crystal & space group & functional & static dielectric constant \\
\hline
AlInO$_{2}$ & I4mm, No. 107 & r2SCAN+D4 & 9 \\